First-principles data

DFT (LDA) run on AgCuF₃ (Pm-3m) finished: cell volume per atom = 11 Å3/atom
HSEsol run on Ru₃CoAl₄ (I4/mmm), (110) in-plane biaxial strain of +1.5% finished: calculated bandgap energy = 0.0 eV